First-principles data

DFT-r2SCAN run on hexagonal Pt₃In₂ in P6₃/mmc, hexagonal, Ga-on-In substitution (site 2 of 3), site fraction 1/16 finished: substitution energy E_sub = -0.04 eV